DFT results

PBE gives Fe substituting for Ga in In3GaP4 in Amm2 (1 in 4) (remark: doubtful: it includes the strain energy of another functional's geometry) a ΔE_sub of 1.76 eV.

LDA predicts that the point defect Ga_Si (site 2 of 3) in monoclinic ordered Ge0.7Si0.3 in Cm, no. 8 (substituted fraction x = 1/9) (remark: doubtful: it includes the strain energy of another functional's geometry) has a ΔE_sub of 0.19 eV.

PBE+D3(BJ) gives the point defect Br_Se (next to 3 Ti) in trigonal TiSnSe4 in P-3m1, no. 164 (substituted fraction x = 1/16) a ΔE_sub of -0.63 eV.

MACE-MPA-0 (machine-learned potential) gives the point defect P_Se in a sheet of NbSSe (substituted fraction x = 1/12) a ΔE_sub of 1.53 eV.